Computed values

Compound & Symmetry & Case & Method & Remark & Result \\
\hline
wurtzite zinc monoxide & #186 & Os substitutional on Zn (OsZn), charge +3, spin 1/2, about Cs symmetry, nucleus: Os with 5 O at 1.79 to 2.07 Å, part of the defect and with the most spin & hybrid DFT (HSE06) & transition-metal guests' couplings missed their lab check; the orbital term is left out, and may be large; the isotropic part lacks core polarization; in a test radical the isotropic part was over 25% off the all-electron value & axial ¹⁸⁹Os hyperfine coupling b (A∥ = a + 2b) -79.7 MHz \\
otherwise clean GaSb(110) & - & reaction C2H5* → H* + C2H4(g) (β-hydride elimination; the group's β H atom goes to a surface Sb atom that is three or more bonds from its site) at two bonded surface atoms (Ga-C2H5 and bare Sb), 1.58 nm² cell & HSE06-D3(BJ)//r2SCAN+rVV10 & not checked against measurements; its electronic state is in doubt; the path ends above the lowest product, and the step's own rise may be far lower & overall barrier (largest rise from any state to a later one, desorption included) 2.07 eV \\
Cl-covered Ge(001)-2×1 & - & neutral Al atom on Ge's site, 1.28 nm² cell & rev-vdW-DF2//r2SCAN+rVV10 & r2SCAN+rVV10 missed its lab check & segregation energy from the ninth atomic layer to the top atomic layer (negative if favourable) -0.80 eV; segregation energy from the ninth atomic layer to the second atomic layer (negative if favourable) 0.10 eV; segregation energy from the ninth atomic layer to the third atomic layer (between the dimer rows) (negative if favourable) -0.16 eV; segregation energy from the ninth atomic layer to the third atomic layer (under a dimer row) (negative if favourable) 0.22 eV; segregation energy from the ninth atomic layer to the fourth atomic layer (between the dimer rows) (negative if favourable) -0.07 eV; segregation energy from the ninth atomic layer to the fourth atomic layer (under a dimer row) (negative if favourable) 0.11 eV \\
Si(100)-(2×1) with the dangling bond of each dimer atom saturated by H & - & band of the C-C stretch of CH bonded to two C (mixed with the bend of CH bonded to two C; the 3rd highest in wavenumber of 3 such; one mode per cell) at the reacting site after the step Si-H* + CoCp2 → Si-C5H5* + CoH(C5H5), 1.2 nm² cell & rev-vdW-DF2 & the product may have lower forms & harmonic wavenumber 1025 cm-1 \\
the reaction Ni(tmeda)Cl* → NiCl* + tmeda* on Ni/Si-terminated NiSi(010) (axes b < a < c) & - & tmeda: tetramethylethylenediamine & harmonic transition-state theory on optB88-vdW//rev-vdW-DF2 & the same calculation in rev-vdW-DF2 missed its lab check on barriers; the saddle has no imaginary mode on a rigid slab; the surface itself rearranges & log10 of the forward rate constant in s⁻¹ (200 °C) 7.0; log10 of the forward rate constant in s⁻¹ (300 °C) 8.0; log10 of the forward rate constant in s⁻¹ (400 °C) 8.7; log10 of the backward rate constant in s⁻¹ (300 °C, per site at unit coverages) 8.6 \\
Ru at the (310)[001] Σ5 STGB of bcc W & - & substituting for W, 6.3 solute atoms per nm² & r2SCAN + Landauer transport & this method missed its lab check on pure metals' clean boundaries; the solute changed the boundary's structure; the functionals differ widely on the added resistance; may not be converged & specific resistance added to the clean boundary's 0.070 fΩ m²; specific resistance 1.21 fΩ m²; mean electron reflection probability 51.2 %; Landauer conductance per area 0.4246 ×10¹⁵ S/m² \\
hydroxylated (0001) surface of α-Al$_2$O$_3$ with a bridging OH density of 15.3 nm⁻² & - & N atom (in a molecule with no bond to the surface; bonded to 2 C and Si; accepting an H bond from O) of intact adsorbed trimethyl(pyrrolidino)silane, coverage 0.73 per nm² & r2SCAN ΔSCF on r2SCAN+rVV10 geometries & not checked against measurements & core-level N 1s binding-energy shift (relative to N bonded to 2 C and Si in gaseous SiMe3(NC4H8)) -0.55 eV; initial-state part of the N 1s shift (relative to N bonded to 2 C and Si in gaseous SiMe3(NC4H8)) 0.32 eV; final-state (screening) part of the N 1s shift (relative to N bonded to 2 C and Si in gaseous SiMe3(NC4H8)) -0.87 eV \\
a 4-atom Bi cluster on Ag(111) & - & unreacted with the surface & RPBE & the same calculation in r2SCAN+rVV10 missed its lab check & energy of the heaped or upright form less the flat-lying form 0.91 eV \\
the reaction MoBr4* → MoBr3* + Br* on Mo(110) precovered with 3.6 C2H5 per nm² & - & 1.12 nm² cell & optB88-vdW//rev-vdW-DF2 & the same calculation in rev-vdW-DF2 missed its lab check on clean surfaces' barriers; an adsorbed state may be short-lived; the saddle has no imaginary mode on a rigid slab; an earlier saddle may be higher; further bonds break past the saddle & activation barrier from the adsorbed reactant 0.18 eV \\
w-aluminium nitride & - & C–C defect pair (CN–CN), charge -1, spin 1/2, about Cs symmetry & r2SCAN on HSE06 geometries & - & net spin on all the Al atoms 0.14 electrons; net spin on all the C atoms 0.73 electrons; net spin on all the N atoms 0.12 electrons \\
the gas-phase dissociation triaz → (CH3)2CHNN + NiPr & - & parent molecule: the neutral radical of the 1,3-diisopropyltriazenido ligand & CCSD(T)//ωB97X-D3(BJ) & not checked against measurements & bond dissociation energy at 0 K 1.71 eV \\
aqueous [Ga(C6H15NO3)(H2O)5]³⁺ & - & octahedral, singlet, ligand bound by 1 alcohol O, protonated at alcohol O ×2 and amine N; ligand, in any protonation state: triethanolamine & ωB97M-V/SMD//B3LYP-D4 with no outer waters & - & intrinsic atomic orbital charge on Ga 1.35 e; intrinsic atomic orbital charge on the triethanolamine ligand 0.63 e; mean intrinsic atomic orbital charge per water ligand 0.20 e; intrinsic atomic orbital charge on the most positive H 0.450 e \\